Simulation summary

Q: What does r2SCAN+rVV10//rev-vdW-DF2 give for an adlayer of CN on the Al termination of Al₃Ta(110) (1.4 nm² cell) (remark: not checked against measurements; the surface itself rearranges)?
A: The adlayer formation energy per adsorbate at 4.3 nm⁻², from CH₄(g), NH₃(g) and H₂(g) is 2.38 eV and the adlayer formation energy per adsorbate at 5.7 nm⁻², from CH₄(g), NH₃(g) and H₂(g) is 2.39 eV.

Task: estimate the rev-vdW-DF2//r2SCAN+rVV10 result for an inhibitor layer of HCOOH (bound by HCOOH + OH* → CHO2* + H2O) on methylated amorphous SiO₂ as a model for SiOCH, with 2.8 Si–CH₃ nm⁻² and 1.4 OH nm⁻² (1.45 nm² cell) (remark: r2SCAN+rVV10 missed its lab check on layers' densities and losses; another form might fill its gaps; one patch of a glass that a learned potential made; the full layer is unfavourable at 200 °C and 100 Pa; the slab may have a lower form).
Answer: maximum coverage before sites run out or added molecules gain over 0.5 eV less than the first 1.4 molecules per nm²

Task: estimate the r2SCAN + a Boltzmann size-effect model result for A15 Mo3Ge (Pm-3n) ((001) top surface, current in that plane and perpendicular to [100], single crystal with fully diffuse surfaces) (remark: not checked against measurements; its bulk resistivity comes from a calculation that missed its lab check).
Answer: electrical resistivity as a 5 nm thin film at 295 K 25.1 μΩ·cm, electrical resistivity as a 10 nm thin film at 295 K 20.0 μΩ·cm and electrical resistivity as a 20 nm thin film at 295 K 17.4 μΩ·cm

Q: What does HSE06 + Boltzmann transport with a constant mean free path give for cubic LaH₂ (r2SCAN structure) (remark: the same calculation in r2SCAN missed its lab check)?
A: The ordinary RH at 295 K (low-field limit, negative if electron-like) is -0.078 ×10⁻¹⁰ m³/C.

Task: estimate the ωB97X-D3(BJ) result for the product complex for the gas-phase ligand-exchange reaction MoO₂Cl₂ + Si₂H₆ → MoH(O)₂Cl + SiH₃SiH₂Cl (singlet).
Answer: d(Mo–Cl) for the bond broken by the reaction 2.95 Å, MBO(Mo–Cl) for the bond broken during the reaction 0.24, d(Si–H) for the bond broken by the reaction 4.00 Å, MBO(Si–H) for the bond broken during the reaction 0.00, Mo-H bond distance (bond that forms during the reaction) 1.70 Å and Mo-H Mayer bond order (bond formed by the reaction) 0.94

Task: estimate the r2SCAN with semicore states result for an O atom (bonded to 2 In and 2 Zn at 2.01 to 2.28 Å) in amorphous In-Ga-Zn oxide (In:Ga:Zn = 2:1:2) (defect-free, quenched sample 1) (remark: such values missed their lab check; a learned potential made the glass).
Answer: ¹⁷O QCC (C_Q) 3.66 MHz

Task: estimate the scalar-relativistic r2SCAN result for an isolated neutral Al–Sr atom pair (lowest electronic state found).
Answer: energy of the next electron configuration found above the lowest at 1.2 Å separation 0.19 eV, energy of the next electron configuration found above the lowest at 1.3 Å separation 0.53 eV, energy of the next electron configuration found above the lowest at 1.4 Å separation 0.56 eV, energy of the next electron configuration found above the lowest at 1.5 Å separation 0.49 eV, energy of the next electron configuration found above the lowest at 1.6 Å separation 0.38 eV and energy of the next electron configuration found above the lowest at 1.8 Å separation 0.08 eV

Q: What does RPBE give for Cl at the Σ5 (001) twist grain boundary in bcc Mo (1.01 solute atoms per nm²) (remark: the same calculation in r2SCAN missed its lab check)?
A: The lowest segregation energy E_seg,min with respect to the most stable solute site in bulk Mo (negative if bound) is -1.79 eV.

Q: What does HISS give for Sn substituting for Ga, with F added, near the a-Al₂O₃/a-InGaZnO₄ interface (0.6 Å into the amorphous InGaZnO4 from interface 1) (remark: one site in one model; includes a wider rearrangement of the stack; the same calculation in HSE06 missed its lab check)?
A: The ε(+2/0) − E_VBM, a-InGaZnO₄ is 1.68 eV.

Task: estimate the GGA-PBEsol result for vacancy-mediated Ga diffusion on the Si sublattice in 4H-SiC (path: the lowest for long-range travel within one plane, charge -1) (remark: the pair may not be bound; not checked against measurements).
Answer: Em 5.46 eV

Q: What does HSE give for orthorhombic LaNiIn₄ (Cmcm) (r2SCAN structure, axes a < c < b)?
A: The areal ballistic conductance for transport normal to the (001) plane is 0.397 ×10¹⁵ S/m², the areal ballistic conductance for transport normal to the (100) plane is 0.442 ×10¹⁵ S/m², the areal ballistic conductance for transport normal to the (010) plane is 0.298 ×10¹⁵ S/m², the areal ballistic conductance for transport normal to the (110) plane is 0.433 ×10¹⁵ S/m², the areal ballistic conductance for transport normal to the (101) plane is 0.424 ×10¹⁵ S/m² and the areal ballistic conductance for transport normal to the (011) plane is 0.379 ×10¹⁵ S/m².

Q: What does LDA on r2SCAN+rVV10 geometries give for an orthorhombic (Pca2_1) Hf₀.₅Zr₀.₅O₂(001) ferroelectric capacitor with Mo(110) electrodes at zero bias (8 cation planes thick, ordered alloy, bcc Mo strained to fit the film, abrupt single-domain model, polarization counted from cubic fluorite, with Ta in place of all the outermost cations and 1/2 O added for each outermost cation at its top interface, polarized away from the top interface) (remark: the same calculation in HSE06 missed its lab check)?
A: The electron Schottky barrier height with polarization pointing away from the interface is 1.71 eV, the φBn at the interface where P points from the film into the electrode is 1.17 eV, the p-type SBH (polarization away from the interface) is 2.30 eV and the p-type SBH (polarization into the interface) is 2.84 eV.

Q: What does B2GP-PLYP-D3(BJ)//ωB97X-D3(BJ) give for the gas-phase dissociation GeH3(vinyl) → GeH3 + C2H3 (remark: not checked against measurements)?
A: The bond dissociation energy D_0 is 3.67 eV.

Q: What does LDA give for wurtzite AlN alloyed with Lu at 41.7% of the cation sites (stress-free, one quasi-random Al28Lu20N48 cell) (remark: the same calculation in r2SCAN+rVV10 missed its lab check)?
A: The electronic dielectric constant in the basal plane is 5.63 and the high-frequency dielectric constant parallel to the c axis is 5.86.

Task: estimate the HSE06 + Boltzmann transport with a constant mean free path result for orthorhombic Li₇Ge₂ (Cmmm) (r2SCAN structure, axes c < a < b) (remark: the same calculation in r2SCAN missed its lab check; so anisotropic that a polycrystal's value can lie far from the mean).
Answer: weak-field ordinary Hall coefficient at 295 K with the magnetic field along the a axis -13.8 ×10⁻¹⁰ m³/C, ordinary RH at 295 K (H ∥ b, low-field limit, negative if electron-like) -8.52 ×10⁻¹⁰ m³/C, ordinary weak-field Hall coefficient at 295 K with the field along the c axis (negative for electron-like carriers) 13.1 ×10⁻¹⁰ m³/C and direction-averaged ordinary low-field Hall coefficient RH at 295 K (negative for electrons) -3.10 ×10⁻¹⁰ m³/C

Task: estimate the RPBE//rev-vdW-DF2 result for the reaction SiCl3* → SiCl2* + Cl* on Si-terminated PtSi(011) (axes b < a < c).
Answer: Ea from the adsorbed reactant 0.70 eV

Q: What does r2SCAN+rVV10 give for anatase TiO2 with 1 N for O and 1 F for O in 8 formula units (lowest arrangement found, stress-free, space group Cmm2) (remark: not checked against measurements)?
A: The average bond length at the Ti sites is 1.946 Å, the minimum bond length around Ti is 1.826 Å, the ECoN(Ti) is 5.8, the greatest distance of any Ti atom from its ideal site is 0.13 Å, the greatest distance of any O atom from its ideal site is 0.06 Å and the greatest distance of any N atom from its ideal site is 0.00 Å.

Q: What does r2SCAN+rVV10 give for a free-standing (001) slab of polar orthorhombic (Pca21) HfO₂ with 6 cation layers (polar axis c, in-plane lattice relaxed, with areas as cut, bare, faces named by its polarization as cut) (remark: not checked against measurements; the film left that phase as it relaxed, and what it became depends on the search)?
A: The interlayer spacing between cation layers 1 and 2 (numbered from the positively polarized surface) is 2.597 Å, the interlayer spacing between cation layers 2 and 3 (numbered from the positively polarized surface) is 2.704 Å, the interlayer spacing between cation layers 3 and 4 (numbered from the positively polarized surface) is 2.616 Å, the interlayer spacing between cation layers 4 and 5 (numbered from the positively polarized surface) is 2.704 Å and the interlayer spacing between cation layers 5 and 6 (numbered from the positively polarized surface) is 2.597 Å.

Q: What does PBEsol + Boltzmann transport with a constant relaxation time give for LaNiPO (P4/nmm) (r2SCAN structure) (remark: the same calculation in r2SCAN missed its lab check on Hall coefficients for a constant mean free path; a component's sign depends on the scattering that is assumed; so anisotropic that a polycrystal's value can lie far from the mean; numerically unsure, as it hardly conducts in one direction)?
A: The weak-field ordinary Hall coefficient at 295 K with the magnetic field along the a axis is -4.54 ×10⁻¹⁰ m³/C, the ordinary weak-field Hall coefficient at 295 K with the field along the c axis (negative for electron-like carriers) is -1.01 ×10⁻¹⁰ m³/C and the direction-averaged ordinary low-field Hall coefficient RH at 295 K (negative for electrons) is -3.37 ×10⁻¹⁰ m³/C.

Task: estimate the RPBE ΔSCF on r2SCAN+rVV10 geometries result for a Si atom (in FSi; bonded to F, and to Ni and 2 Si of the surface) of reacted SiF2 (split into FSi (on Ni and Si) and F (on Si)) on bare, unpassivated NiSi(010) (space group No. 62, Pnma setting, b shortest) (coverage 0.89 per nm²) (remark: not checked against measurements; the thin slab distorts; the surface is metastable, as it has a lower form; other products may be lower).
Answer: ΔBE(Si 2p3/2) vs. Si bonded to 2 F in gas-phase SiF₂, after adding the work function Φ of the adsorbate-free surface -5.49 eV

Q: What does GGA-PBEsol give for Ce-substituted Pca2₁ HfO₂, 18.8% of cation sites (stress-free, one quasi-random Hf26Ce6O64 cell, single domain, axis 1 the long one and 3 along the polarization as counted from fluorite) (remark: not checked against measurements)?
A: The stiffness coefficient C44 is 80 GPa, the stiffness coefficient C55 is 74 GPa and the stiffness coefficient C66 is 107 GPa.

Q: What does B3LYP-D4/C-PCM give for the sixth transition state in the aqueous oxidation of the In-P bond of In(OH)2(H2O)-PH2 (a cluster model of InP) by H2O2 (3 further explicit waters, etchant at 1 mol/L, multistep oxidation; at this point: In-P breaks)?
A: The In–P(leaving group) distance is 3.878 Å and the imaginary frequency (absolute value) is 75 1/cm.

Q: What does LDA give for Ce-doped polar orthorhombic (Pca2_1) HfO₂ with Ce on 12.5% of cation sites, the dopants filling adjacent cation planes normal to the polar phase's c axis in turn (stress-free, Hf28Ce4O64 cell, single domain, axis 1 the long one and 3 along the polarization as counted from fluorite) (remark: not checked against measurements)?
A: The stiffness coefficient C11 is 397 GPa, the stiffness coefficient C22 is 408 GPa, the stiffness coefficient C33 is 390 GPa, the stiffness coefficient C23 is 146 GPa, the stiffness coefficient C13 is 136 GPa and the stiffness coefficient C12 is 170 GPa.

Q: What does ωB97M-V//ωB97X-D3(BJ) give for the gas-phase dissociation ZnEt(nPr)⁺ → Zn(nPr)⁺ + C2H5 (remark: not checked against measurements)?
A: The fragmentation energy at 0 K is 1.54 eV.